Computed values

a Sc$_3$Pd$_2$Cu(110) slab (P4/mmm) (9.2 Å thin film) was studied in TM (remark: doubtful: it includes the strain energy of another functional's geometry), where its γ$_{surf}$ equals 1.53 J m-2.